DFT results

| formula | symmetry | system | functional | remark | result |
|---|---|---|---|---|---|
| AgAlCl$_4$ | C2/m | free-standing 2D crystal, layer number N = 1 | DFT (LDA) | - | E$_{vac}$ − E$_{VBM}$ 6.6 eV |
| Li | Fm-3m | (001) surface, 17.2 Å film | DFT-PBE | - | average DOS within approximately ±0.2 eV of the Fermi level 0.514 states/eV per atom |
| Ge$_2$Sb$_2$Te$_5$ | Cm | neutral antimony-on-germanium antisite defect (site 1 of 2), simulation box of 36 atoms | DFT-PBE | - | average nearest-neighbor outward relaxation at the defect site 0.057 Å; maximum atomic displacement in the host lattice 0.176 Å |
| delta3-MoN | - | neutral vacant nitrogen site (site 2 of 2), simulation box of 32 atoms | DFT-PBE | - | average DOS within approximately ±0.4 eV of the Fermi level 0.447 states/eV per atom |
| Ge$_2$Si$_3$ | C2/m | neutral vacant silicon site (site 2 of 3), 30-atom cell, Si-rich growth conditions | DFT-r2SCAN | doubtful | energy of formation 2.6 eV |
| Ga$_2$Al$_2$PAs$_3$ | R3m | zinc on the gallium site (next to 3 As and 1 P), 1 of 8 replaced | DFT (LDA) | - | cell length a 3.921 Å; c-axis length 38.70 Å; mean dopant–neighbour distance over the 4 closest atoms 2.376 Å; relative change in volume per atom -0.276 % |
| NaPtInPb | F-43m | - | DFT-PBE | - | calculated band gap 0.0 eV |
| zinc-blende CdSe | F-43m | (110) surface, 6.6 Å film | LAK | doubtful: it includes the strain energy of another functional's geometry | specific surface energy 0.4 J/m^2 |
| TiTaNb$_4$N$_6$ | P3m1 | - | PET-MAD-S 1.6 (machine-learned potential) | - | isotropic shear modulus μ (Hill approximation) 209.2 GPa; Hill-averaged Young's modulus 491.5 GPa; stiffness matrix element C11 505.9 GPa; stiffness matrix element C12 114.9 GPa; stiffness matrix element C13 93.02 GPa; stiffness matrix element C33 666.3 GPa |
| CrB | Cmcm | - | DFT-PBE | - | average DOS within approximately ±0.2 eV of the Fermi level 0.689 states/eV per atom; mean magnitude of the group velocity on the Fermi surface 3.308 10⁵ m/s |
| Zn$_3$InAlO$_6$ | R3m | - | r2SCAN+D4 | - | calculated widest gap in the density of states around E$_F$ 1.893 eV; calculated energy gap between occupied and unoccupied states 1.893 eV |
| InAl$_4$P$_5$ | R3m | (11$\bar{2}$0) surface, film 7.8 angstroms in thickness | PBE+D3(BJ) | - | calculated direct gap E$_g$,dir 1.594 eV |
| Sn2Si4C3Ge3 | P3m1 | N substituting for C (site 2 of 3), 11.1% N | DFT-PBE | - | calculated energy gap between occupied and unoccupied states 0.000 eV |
| A15 Ta$_3$Ge | - | - | DFT-PBE | - | cell volume per atom 17 Å^3/atom |
| Co$_2$GaAl | P4/mmm | (110) surface, film 6.0 angstroms in thickness | DFT-PBEsol | - | mean nearest-neighbour distance 2.413 Å; geometric slab thickness excluding atomic radii 4.366 Å; shortest interatomic contact 2.367 Å |
| Si$_4$C$_3$Ge | Amm2 | neutral native carbon interstitial, 48-atom supercell, referenced to the pure elements | DFT-r2SCAN | - | energy of formation 2.0 eV |